Simulation summary

- As1 Pd5 Zr1 (P4/mmm), Ta_{Zr} center, on 1 of 4 sublattice sites: r2SCAN meta-GGA lattice parameter a 4.015 Å, length of lattice vector c 7.060 Å, average bond length at the dopant site (12 nearest neighbors) 2.790 Å, relative change in mean atomic volume -0.552 %
- La2PdZn (P21/m), Al substituting for Zn, 1 in 8: r2SCAN meta-GGA lattice parameter a 6.058 Å, unit cell dimension b 4.709 Å, length of lattice vector c 8.126 Å, average bond length at the dopant site (9 nearest neighbors) 3.116 Å, relative change in mean atomic volume 0.358 %